compound & space group & case & functional & remark & result & experimental value \\
\hline
Ta3SiC4 & #215 & uniaxial [001] strain of +1% & r2SCAN meta-GGA & - & mass per unit volume 9.723 g cm⁻³; mean nearest-neighbor separation 1.986 Å; shortest bond length from Ta to its first coordination sphere 2.092 Å; d_max from Ta to its first coordination shell 2.093 Å; mean strain normal to the load axis -0.362 % & - \\
K4SnS4 & #215 & biaxially strained by +1.5% in the (001) plane & DFT (PBE) & - & mass per unit volume 2.305 g cm⁻³; mean nearest-neighbor separation 2.800 Å; shortest bond length from Sn to its first coordination sphere 2.436 Å; d_max from Sn to its first coordination shell 2.436 Å; strain perpendicular to the (001) plane -0.931 % & - \\
PbSi7C4Ge4 & #156 & - & DFT (PBEsol) & - & mass per unit volume 4.732 g cm⁻³; mean nearest-neighbor separation 2.071 Å; lattice parameter a 3.550 Å; lattice parameter c 23.86 Å; average distance from the Pb site to its 3 nearest neighbors 2.241 Å & - \\
TaWAs4 & #65 & - & DFT (PBEsol) & - & mass per unit volume 11.45 g cm⁻³; mean nearest-neighbor separation 2.751 Å; lattice parameter a 4.779 Å; b-axis lattice constant 8.439 Å; lattice parameter c 4.778 Å; average distance from the As site to its 10 nearest neighbors 2.784 Å & - \\
Ta4C3 & #160 & - & DFT (PBEsol) & - & mass per unit volume 14.85 g cm⁻³; mean nearest-neighbor separation 2.185 Å; lattice parameter a 3.105 Å; lattice parameter c 30.51 Å; mean first-shell distance ⟨R⟩ for the Ta site 2.204 Å & - \\
ScAlO3 & #9 & - & DFT (PBE) & - & mass per unit volume 2.700 g cm⁻³; mean nearest-neighbor separation 1.819 Å; lattice parameter a 9.760 Å; b-axis lattice constant 5.995 Å; lattice parameter c 5.414 Å; lattice angle β of the conventional cell 111.3 degrees & ScAlO3 (perovskite, Pnma): density 4.28 g/cm³ \\
Co4HfZrV4 & #65 & - & DFT (PBEsol) & - & mass per unit volume 8.301 g cm⁻³; mean nearest-neighbor separation 2.397 Å; lattice parameter a 5.378 Å; b-axis lattice constant 9.810 Å; lattice parameter c 5.378 Å; average distance from the V site to its 5 nearest neighbors 2.300 Å & - \\
OsIrSe4 & #10 & - & rVV10 & - & mass per unit volume 9.109 g cm⁻³; mean nearest-neighbor separation 2.533 Å; lattice parameter a 5.311 Å; b-axis lattice constant 3.694 Å; lattice parameter c 6.489 Å; lattice angle β of the conventional cell 90.04 degrees & - \\
Mg4SSe3 & #156 & - & r2SCAN meta-GGA & - & mass per unit volume 3.011 g cm⁻³; mean nearest-neighbor separation 2.520 Å; lattice parameter a 4.166 Å; lattice parameter c 13.44 Å; average distance from the Mg site to its 4 nearest neighbors 2.542 Å & - \\
YGe2TaO6 & #225 & - & DFT (PBEsol) & - & mass per unit volume 6.087 g cm⁻³; mean nearest-neighbor separation 2.170 Å; lattice parameter a 8.231 Å; average distance from the Y site to its 6 nearest neighbors 2.156 Å & - \\
SnPbO2 & #31 & - & rev-vdW-DF2 & - & mass per unit volume 7.830 g cm⁻³; mean nearest-neighbor separation 2.200 Å; lattice parameter a 3.473 Å; b-axis lattice constant 11.99 Å; lattice parameter c 3.644 Å; mean first-shell distance ⟨R⟩ for the O site 2.463 Å & - \\
MAX-phase Zr2InN & - & - & r2SCAN meta-GGA & - & mass per unit volume 7.390 g cm⁻³; mean nearest-neighbor separation 2.487 Å; lattice parameter a 3.292 Å; lattice parameter c 14.90 Å; average distance from the N site to its 6 nearest neighbors 2.276 Å & density 7.53 g/cm³ (theoretical density from lattice parameters), a = 3.27, c = 14.83 Å (MAX phase) \\
In3B2AlSb6 & C222 & - & r2SCAN meta-GGA & - & mass per unit volume 5.586 g cm⁻³; mean nearest-neighbor separation 2.504 Å; lattice parameter a 5.991 Å; b-axis lattice constant 17.97 Å; lattice parameter c 6.204 Å; average distance from the B site to its 4 nearest neighbors 2.372 Å & - \\
Fe3Co2Mn & #65 & - & DFT (PBE) & - & mass per unit volume 8.216 g cm⁻³; mean nearest-neighbor separation 2.457 Å; lattice parameter a 4.037 Å; b-axis lattice constant 12.10 Å; lattice parameter c 2.817 Å; average distance from the Mn site to its 14 nearest neighbors 2.625 Å & - \\
ZnTiAg2 & #225 & - & r2SCAN meta-GGA & - & mass per unit volume 8.498 g cm⁻³; mean nearest-neighbor separation 2.754 Å; lattice parameter a 6.359 Å; average distance from the Ag site to its 8 nearest neighbors 2.754 Å & - \\
Ga2O3 & #160 & - & DFT (PBE) & - & mass per unit volume 5.833 g cm⁻³; mean nearest-neighbor separation 1.971 Å; lattice parameter a 3.190 Å; lattice parameter c 18.16 Å; mean first-shell distance ⟨R⟩ for the Ga site 2.013 Å & Ga2O3 (hexagonal): density 6440 kg/m³ \\
WSn3STe7 & #6 & - & r2SCAN+rVV10 & - & mass per unit volume 6.661 g cm⁻³; mean nearest-neighbor separation 2.781 Å; lattice parameter a 7.246 Å; b-axis lattice constant 3.959 Å; lattice parameter c 12.98 Å; lattice angle β of the conventional cell 101.2 degrees & - \\
CuPt-ordered InGaSb2 & - & - & DFT (PBEsol) & - & mass per unit volume 5.627 g cm⁻³; mean nearest-neighbor separation 2.693 Å; lattice parameter a 4.467 Å; lattice parameter c 21.93 Å; min. NN distance for Ga 2.646 Å & - \\
RuSe2 & P63/mmc & - & PBE+D3(BJ) & - & mass per unit volume 7.311 g cm⁻³; mean nearest-neighbor separation 2.490 Å; lattice parameter a 3.408 Å; lattice parameter c 11.70 Å; min. NN distance for Ru 2.490 Å & RuSe2 (pyrite, Pa-3): density 8.25 g/cm³ \\
1T-VCl2 & P-3m1 & - & PBE+D3(BJ) & not the ground state & mass per unit volume 3.204 g cm⁻³; mean nearest-neighbor separation 2.472 Å; lattice parameter a 3.606 Å; lattice parameter c 5.607 Å; average distance from the Cl site to its 3 nearest neighbors 2.472 Å & density 3.09 g/cm³ (293 K), a = 3.601, c = 5.835 Å (CdI2 type) \\
CdZnO2 & #156 & - & DFT (PBE) & - & mass per unit volume 5.952 g cm⁻³; mean nearest-neighbor separation 2.050 Å; lattice parameter a 3.443 Å; lattice parameter c 5.702 Å; min. NN distance for Cd 2.189 Å & - \\
Li2ZnTaO4 & #187 & - & DFT (PBE) & - & mass per unit volume 5.926 g cm⁻³; mean nearest-neighbor separation 1.961 Å; lattice parameter a 3.504 Å; lattice parameter c 8.544 Å; average distance from the Ta site to its 5 nearest neighbors 1.989 Å & - \\
CaSnF4 & P21 & - & DFT (PBE) & - & mass per unit volume 3.617 g cm⁻³; lattice parameter a 5.442 Å; b-axis lattice constant 5.283 Å; lattice parameter c 7.497 Å; lattice angle β of the conventional cell 90.37 degrees; average distance from the Ca site to its 6 nearest neighbors 2.305 Å & - \\
Y6ScAlN8 & C2/m & - & DFT (PBEsol) & - & mass per unit volume 5.642 g cm⁻³; mean nearest-neighbor separation 2.337 Å; lattice parameter a 21.84 Å; b-axis lattice constant 3.340 Å; lattice parameter c 5.816 Å; lattice angle β of the conventional cell 95.44 degrees & - \\